[PBEsol on HSE06 geometries] 4H-SiC, complex formed by a Si-site vacancy and a N atom occupying a C lattice site (V_Si–N_C), 4H polytype, charge 0, spin 3/2, on the hexagonal site of C and the quasi-cubic site of Si, about Cs symmetry, nucleus: C with 4 Si at 1.88 to 1.90 Å, 2.92 Å from the atom with the most spin, mean of 3 alike (remark: a state with opposed spins is lower; not HSE06's ground state): ¹³C isotropic hyperfine parameter a_iso = 6.08 MHz, axial component b of the carbon-13 hyperfine tensor (A∥ = a + 2b) = 1.86 MHz, net spin within the atom's Voronoi cell = 0.053 electrons